Computed values

NdPdSn [Pnma]; r2SCAN meta-GGA; density: 8.70 g/cm³; energy above competing phases: -75 meV/atom; states at Fermi level: 0.61 per eV per atom
yttrium rhodium germanide (Y2RhGe) [P2_1/m]; r2SCAN meta-GGA; density: 6.57 g/cm³; energy above competing phases: 49 meV/atom; cohesive energy: 5.31 eV/atom; states at Fermi level: 0.63 per eV per atom
sodium copper manganese telluride (NaCuMnTe2) [P3m1]; r²SCAN+rVV10; density: 5.30 g/cm³; energy above competing phases: 11 meV/atom; cohesive energy: 3.33 eV/atom
ThNF [R-3m]; r²SCAN+rVV10; density: 9.41 g/cm³; energy above competing phases: -118 meV/atom; cohesive energy: 7.15 eV/atom
TcCo2Ga8 intermetallic [Cmmm]; r2SCAN meta-GGA; density: 7.14 g/cm³; energy above competing phases: 66 meV/atom; cohesive energy: 3.65 eV/atom; states at Fermi level: 0.57 per eV per atom
scandium hafnium oxide (ScHf7O16) [Fm-3m]; r²SCAN0; density: 10.05 g/cm³
vanadium manganese germanide (V12MnGe3) [Pmmm]; r2SCAN meta-GGA; density: 6.98 g/cm³; energy above competing phases: 15 meV/atom; cohesive energy: 4.74 eV/atom; states at Fermi level: 0.82 per eV per atom
TlTe2 [Cmcm]; r²SCAN+rVV10; density: 7.01 g/cm³; energy above competing phases: 74 meV/atom; cohesive energy: 2.57 eV/atom; states at Fermi level: 0.30 per eV per atom
Ti3Te2 [I4/mmm]; r²SCAN+D4; density: 5.93 g/cm³; energy above competing phases: 78 meV/atom; states at Fermi level: 0.67 per eV per atom
In8AgAs7S32 [P1]; r²SCAN+rVV10; density: 3.54 g/cm³; energy above competing phases: 167 meV/atom; cohesive energy: 3.23 eV/atom
Sc5Pd2Ga5 intermetallic [Immm]; DFT (PBEsol); density: 6.07 g/cm³; energy above competing phases: 34 meV/atom; states at Fermi level: 0.69 per eV per atom
cesium mercury manganese chloride (Cs3Hg2MnCl9) [R-3m]; r²SCAN+rVV10; density: 4.44 g/cm³; energy above competing phases: 14 meV/atom; cohesive energy: 2.94 eV/atom
CuAg2SbTe4 [I-4]; r2SCAN meta-GGA; density: 6.04 g/cm³; energy above competing phases: 31 meV/atom; cohesive energy: 2.73 eV/atom
K2SrC2O6 [R-3m]; r²SCAN+rVV10; density: 2.96 g/cm³; energy above competing phases: 16 meV/atom; cohesive energy: 5.49 eV/atom
TiFeLaCaO6 [P2_1]; r2SCAN meta-GGA; density: 5.37 g/cm³; energy above competing phases: 13 meV/atom; cohesive energy: 6.35 eV/atom
zincblende ZnPo; r2SCAN meta-GGA; density: 7.20 g/cm³; energy above competing phases: -304 meV/atom; cohesive energy: 2.14 eV/atom [experiment: density = 7.2 g/cm³ (sphalerite)]
L12 AuPd3 [Pm-3m]; r2SCAN meta-GGA; density: 13.76 g/cm³; energy above competing phases: 0 meV/atom; cohesive energy: 3.99 eV/atom; states at Fermi level: 1.03 per eV per atom
niobium gallium germanide (NbGaGe) [Cmcm]; r²SCAN+rVV10; density: 8.07 g/cm³; energy above competing phases: 16 meV/atom; cohesive energy: 5.00 eV/atom; states at Fermi level: 0.24 per eV per atom
GaAg2BO4 [I-4]; r2SCAN meta-GGA; density: 6.65 g/cm³; energy above competing phases: 77 meV/atom; cohesive energy: 4.74 eV/atom
thorium titanium oxide (ThTiO4) [I4_1/a]; r²SCAN+rVV10; density: 7.33 g/cm³; energy above competing phases: 21 meV/atom; cohesive energy: 7.57 eV/atom
TaRu5 intermetallic [P-62m]; DFT-LDA; density: 13.82 g/cm³; energy above competing phases: 51 meV/atom; states at Fermi level: 1.06 per eV per atom
Zr6Sb2N [Amm2]; r2SCAN meta-GGA; density: 7.21 g/cm³; energy above competing phases: 242 meV/atom; cohesive energy: 5.61 eV/atom; states at Fermi level: 0.62 per eV per atom
CrVP4O14 [P1]; r²SCAN+U+rVV10; density: 3.03 g/cm³; energy above competing phases: 22 meV/atom
thulium sulfide (Tm3S2) [R-3m]; r2SCAN meta-GGA; density: 8.39 g/cm³; states at Fermi level: 0.54 per eV per atom